Calculated properties

formula & symmetry & case & functional & remark & result \\
\hline
Ir(111) covered by one pseudomorphic Cu monolayer & - & - & r2SCAN+rVV10 & the added element's arrangement is assumed & work function Φ 4.92 eV \\
polar orthorhombic (Pca21) ZrO2 with Y on 12.5% of the cation sites and Mo on 6.25% of the cation sites & - & stress-free, one quasi-random Zr26Y4Mo2O64 cell, single domain, axis 1 the long one and 3 along the polarization as counted from fluorite & HSE06 & not checked against measurements & second-order elastic constant C44 70 GPa; second-order elastic constant C55 46 GPa; second-order elastic constant C66 90 GPa \\
clean Ru(0001) surface & - & surface Ru atom (bonded to 9 Ru, and to 2 C of the adsorbate; 0.1 Å above the adsorbate-free surface's top heavy atom) beside intact adsorbed hexafluoroacetylacetone (enol), surface concentration Γ = 0.99 nm⁻² & r2SCAN+rVV10 & - & shortest Ru–Ru bond 2.62 Å; length of the longest ruthenium–ruthenium bond 2.84 Å; minimum Ru–C bond distance to the adsorbed species 2.11 Å; longest Ru–C bond length to the adsorbate 2.25 Å \\
an isolated pair of neutral Mn and Cs atoms & - & lowest electronic state found, head-on collision, by centre-of-mass energy & scalar-relativistic LDA & not checked against measurements & internuclear separation at closest approach for E = 1 eV 2.147 Å; internuclear separation at closest approach for E = 3 eV 1.913 Å; internuclear separation at closest approach for E = 10 eV 1.636 Å; internuclear separation at closest approach for E = 30 eV 1.388 Å; internuclear separation at closest approach for E = 100 eV 1.102 Å; internuclear separation at closest approach for E = 300 eV 0.864 Å \\
model 2 of the a-SiO$_{2}$/a-InGaZnO$_{4}$ interface with a nearby O vacancy and added Cl & - & at a depth of 1.7 Å in amorphous SiO$_{2}$ from interface 1 & HSE06 & one site in one model; a nearby site is lower; a lower state of another sort isn't counted; not checked against measurements & energy gain on capture of a free Cl atom (positive if bound), Fermi level at the a-InGaZnO$_{4}$ conduction band minimum 3.93 eV \\
Si(111), with one H on each top Si atom & - & etch step (*Si)GeCl3 + H(g) → *Si• + GeHCl3(g) (H• breaking the last Ge-Si back bond, from the Ge side), 1.15 nm² cell & HSE06-D3(BJ)//r2SCAN+rVV10 & not checked against measurements & E$_{ads}$ before reaction (negative = bound) -0.01 eV; overall reaction energy, separated reactants to separated products -0.26 eV \\
baddeleyite (ZrO$_{2}$) & - & defect pair of an oxygen self-interstitial and hydrogen in an interstitial position, charge -1, C1 symmetry, local vibrational mode: the highest of 3, mainly a stretch of O-H & HSE06 at r2SCAN's lattice & - & ν$_{harm}$ 3736 1/cm \\
reaction Ta(N(CH3)2)2* + H* → Ta(N(CH3)2)* + HN(CH3)2* on Al-terminated Al3Ta(110) & - & - & optB88-vdW//rev-vdW-DF2 & this method puts whole depositions too far uphill & energy change of the surface reaction, each species adsorbed on its own 0.41 eV \\
F-43m SiGe containing 3.7×10²⁰ cm⁻³ of Tl_Ge defects (1.56% of Ge sites) & - & ordered alloy supercell, periodic charge-neutral doping, pristine r2SCAN lattice constants, SOC not included & TASK on r2SCAN geometries & not checked against measurements & CBM-referenced L-valley energy of the dopant-free host 0.541 eV; change with doping in the height of the L valley above the conduction band edge -0.007 eV \\
ScAg2 & I4/mmm & r2SCAN structure & PBEsol & - & ballistic conductance per unit area across the (001) plane 0.429 ×10¹⁵ S/m²; ballistic conductance per unit area across the (100) plane 0.446 ×10¹⁵ S/m²; ballistic conductance per unit area across the (110) plane 0.486 ×10¹⁵ S/m²; ballistic conductance per unit area across the (101) plane 0.461 ×10¹⁵ S/m²; ballistic conductance per unit area across the (111) plane 0.480 ×10¹⁵ S/m² \\
reaction 3 IrCp(CO)2(g) + 5/2 Si2H6(g) → Ir3Si5(s) + 3 CpH(g) + 6 CO(g) + 6 H2(g) & - & - & RPBE//rev-vdW-DF2 & this method missed its lab check, putting depositions too far uphill & reaction energy (electronic) -1.41 eV; free energy of reaction, ΔG$_{r}$, at 200 °C and a partial pressure of 1 bar for each gas -7.17 eV; free energy of reaction, ΔG$_{r}$, at 300 °C and a partial pressure of 1 bar for each gas -8.28 eV; free energy of reaction, ΔG$_{r}$, at 400 °C and a partial pressure of 1 bar for each gas -9.39 eV \\
amorphous InGaZnO_x (In/Ga/Zn molar ratio 1/3/2) & - & Ga atom (neighbours O at 1.80, 1.81 and 1.81 Å; H at 1.72 Å; nearest metal Zn at 2.97 Å; 1.72 Å from the defect) at an O vacancy holding one H (charge -1; as H on metal; the missing O was bonded to 2 In, 1 Ga and 1 Zn; nearest metals Ga at 1.8 Å, In at 1.9 Å, Zn at 2.6 Å, In at 3.0 Å and Ga at 3.6 Å) & r2SCAN & not checked against measurements; a learned potential made the glass; it may ionize in a larger cell; metals trap two of the electrons, and in HSE06 such forms are almost never as stable as charge +1; without the cell's charged background, about 0.2 eV higher per unit of positive charge; with the core hole its sign may differ & initial-state Ga 1s core-level binding energy shift relative to the Ga average in the defect-free film 0.32 eV; initial-state Ga 1s core-level binding energy shift relative to the same atom in the defect-free structure 0.72 eV \\
the fcc Cu(111) / 4 atomic planes of bcc Mo(110) / fcc Cu(111) junction & - & listed from the bottom up, matched at 10:8:10 surface cells, strained by up to 1.1%, each crystal's close-packed rows turned from the last one's by 6° then 6°, the two leads aligned & r2SCAN & an idealized interface & interlayer distance between the lower Cu and Mo 2.26 Å; shortest Cu-Mo nearest-neighbor distance between the lower Cu slab and the Mo 2.63 Å \\
amorphous InGaZnO4 (cooled at 3 K/ps) & - & O atom (bonded to 1 In and 2 Ga; 3.16 Å from the defect) at an O vacancy (charge 0; the missing O was bonded to 2 Ga and 2 Zn; nearest metals Ga at 1.5 Å, Zn at 1.8 Å, Zn at 1.9 Å, Ga at 2.4 Å and Zn at 3.5 Å) & r2SCAN & not checked against measurements; a learned potential made the glass; with the core hole its sign may differ & initial-state O 1s core-level binding energy shift relative to the O average in the defect-free film -0.57 eV; initial-state O 1s core-level binding energy shift relative to the same atom in the defect-free structure -0.24 eV \\
gaseous MnCl(CO)4 & - & name: tetracarbonylchloromanganese & ωB97M-V//ωB97X-D3(BJ) & - & Mn 3d component of the MO hosting the attached electron after geometry relaxation of the anion 55 %; C 2p component of the MO hosting the attached electron after geometry relaxation of the anion 20 %; O 2p component of the MO hosting the attached electron after geometry relaxation of the anion 9 %; Cl 3p component of the MO hosting the attached electron after geometry relaxation of the anion 6 %; C 2s component of the MO hosting the attached electron after geometry relaxation of the anion 6 %; root-mean-square orbital radius r$_{rms}$ of the excess electron (relaxed anion) 1.6 Å \\
trilayer WSe$_{2}$–MoSe$_{2}$–WSe$_{2}$ stacked AbA–BcB–CbC from the bottom up & - & stacking written from the bottom layer up, anion sites capitalized, lattice mismatch fully accommodated by strain & optB86b-vdW & not checked against measurements & computed energy band gap 1.11 eV \\